We ran r2SCAN+rVV10 on the point defect Cl_i in wurtzite CdSe (P63mc) (remark: the guest may have taken a host atom's site) and found that its distance from the Cl atom to its nearest neighbour, Cd (charge +1) is 2.63 Å.